We ran DFT (r2SCAN) on neutral antisite Pd on the Al sublattice (PdAl) in Al3Pd2La (P6/mmm) (supercell size: 36 atoms) and found that its DOS near E_F (about ±0.4 eV) is 0.488 states/eV per atom.
When a substitutional Co impurity at the Fe site (CoFe) (site 1 of 4) in GaFe8Sc3 (Cm) (sublattice concentration 1/24) is calculated with DFT (r2SCAN), the DOS near E_F (about ±0.4 eV) is 0.695 states/eV per atom, the DOS spin polarization near E_F is -36.06 %, the total magnetic moment per cell is 47.15 Bohr magnetons and the highest spin moment of any atom is 2.566 Bohr magnetons.
When a substitutional Pd impurity at the Au site (PdAu) in AuPt3Hf4 (Pm) (sublattice concentration 1/4) is calculated with hybrid DFT (HSE06), the DOS near E_F (about ±0.4 eV) is 0.482 states/eV per atom.
We ran DFT (PBEsol) on a substitutional In impurity at the Al site (InAl) in AlAuLu (P31m) (sublattice concentration 1/9) and found that its DOS near E_F (about ±0.4 eV) is 0.473 states/eV per atom.
When a neutral Sc-on-La antisite in La3Y3ScSe8 (R-3m) (30-atom cell) is calculated with BEEF-vdW, the DOS near E_F (about ±0.4 eV) is 0.614 states/eV per atom.
We ran DFT (PBEsol) on omega-phase Ti and found that its DOS near E_F (about ±0.4 eV) is 1.151 states/eV per atom.
When a substitutional Al impurity at the In site (AlIn) in InZn3Au4 (Pmma) (sublattice concentration 1/4) is calculated with DFT (r2SCAN), the DOS near E_F (about ±0.4 eV) is 0.230 states/eV per atom.
We ran MS0 on Fe2LaBa3O9 (P-3m1) and found that its DOS near E_F (about ±0.4 eV) is 0.288 states/eV per atom, its DOS spin polarization near E_F is -92.93 % and its highest spin moment of any atom is 1.990 Bohr magnetons.
When neutral antisite Mn on the Ge sublattice (MnGe) in Mn6Ge2P (P-62m) (supercell size: 27 atoms) is calculated with hybrid DFT (HSE06), the DOS near E_F (about ±0.4 eV) is 0.372 states/eV per atom, the DOS spin polarization near E_F is -24.80 %, the total magnetic moment per cell is 63.74 Bohr magnetons and the highest spin moment of any atom is 4.006 Bohr magnetons.
We ran DFT (LDA) on a substitutional As impurity at the Ge site (AsGe) (next to 2 Ge and 2 Si) in Sn3Ge4Si5 (Pm) (sublattice concentration 1/8) and found that its DOS near E_F (about ±0.4 eV) is 0.141 states/eV per atom.
We ran DFT (PBEsol) on a substitutional Au impurity at the Pt site (AuPt) in PtY2 (Pnma) (sublattice concentration 1/8) and found that its DOS near E_F (about ±0.4 eV) is 0.927 states/eV per atom.
When Ti4AuInN2 (P-6m2) is calculated with SG4, the DOS near E_F (about ±0.4 eV) is 0.530 states/eV per atom.